Simulation summary

When a (001) slab of YGe (Pnma) (Y-terminated, with Ge beneath) is calculated with DFT-r2SCAN, the scalar surface stress ½ Tr f (positive if tensile) is 0.3 N/m.
We ran DFT-r2SCAN on a (101) slab of CaCoN (P4_2/mmc) (terminated by half a layer of Co, with Ca beneath) and found that its scalar surface stress ½ Tr f (positive if tensile) is 1.4 N/m.
When a (001) slab of ThZn4 (I4/mmm) (terminated by half a layer of Zn, with Zn beneath) is calculated with DFT-r2SCAN, the scalar surface stress ½ Tr f (positive if tensile) is 0.7 N/m.
We ran DFT-r2SCAN on a (100) slab of UCu4Ag (F-43m) (terminated by half a layer of Ag, with 2 Cu beneath) and found that its scalar surface stress ½ Tr f (positive if tensile) is 0.9 N/m.
We ran DFT-r2SCAN on the (021) surface of TiNbSn (Cmcm) (ending in Sn over Nb) and found that its scalar surface stress ½ Tr f (positive if tensile) is 1.4 N/m.
We ran DFT-r2SCAN on a (110) slab of Li2PtIn (F-43m) (Li2PtIn-terminated, with Li2PtIn beneath) and found that its scalar surface stress ½ Tr f (positive if tensile) is 0.3 N/m.
When a (001) slab of ZrTiBi (I4/mmm) (Zr-terminated, with Bi beneath) is calculated with DFT-r2SCAN, the scalar surface stress ½ Tr f (positive if tensile) is -2.8 N/m.
We ran DFT-r2SCAN on a (101) slab of CeCo4B4-type YRh4B4 (terminated by half a layer of Y, with B beneath) and found that its scalar surface stress ½ Tr f (positive if tensile) is 2.8 N/m.
We ran DFT-r2SCAN on a (111) slab of Na3NiH5 (Cmcm) (Na-terminated, with Na and 2 H beneath) and found that its scalar surface stress ½ Tr f (positive if tensile) is 0.4 N/m.
When a (100) slab of C12H6Br2Cu2FeN8 (C2/c) (Cu-terminated, with C beneath) is calculated with r²SCAN+rVV10, the scalar surface stress ½ Tr f (positive if tensile) is -0.2 N/m.
When a (001) slab of EuBi2O4I (P4/mmm) (terminated by half a layer of I, with Bi beneath) is calculated with DFT-r2SCAN, the scalar surface stress ½ Tr f (positive if tensile) is 0.7 N/m.
When a (110) slab of Zr2Pd3Cu (P4mm) (Zr2Pd3Cu-terminated, with Zr2Pd3Cu beneath) is calculated with DFT-r2SCAN, the scalar surface stress ½ Tr f (positive if tensile) is 1.7 N/m.